Computed values

chalcopyrite LiInSe2 (space group I-42d) was studied in HSE06+D3, where its volume equals 24.7 Å³ per atom.
Within r2SCAN, a neutral vacancy on the nitrogen sublattice in hexagonal CaHfN<sub>2</sub> (space group P6<sub>3</sub>/mmc, hexagonal) (nitrogen chemical potential at its upper limit) is found to have a defect formation energy of 3.54 eV.
Within a learned potential, on slabs that it relaxed and DFT didn't, Nd2Pd2Pb (space group P4/mbm) (face: (0 0 1)) is found to have a mean surface energy of the equilibrium shape, from slabs that a learned potential relaxed and DFT didn't of 1.24 J/m², a share of the equilibrium shape on its main form of face, from slabs that a learned potential relaxed and DFT didn't of 38 %, a flatness of the equilibrium shape, from slabs that a learned potential relaxed and DFT didn't of 1.06, an elongation of the equilibrium shape, from slabs that a learned potential relaxed and DFT didn't of 1, a sphericity of the equilibrium shape, from slabs that a learned potential relaxed and DFT didn't of 0.96 and a share of the equilibrium shape on {001}, from slabs that a learned potential relaxed and DFT didn't of 0.00 %.
Dy3CdO2(BH4)2Br4F (space group P3) was studied in r2SCAN (remark: 4f moments left out), where its net moment equals 0.00 μB per atom.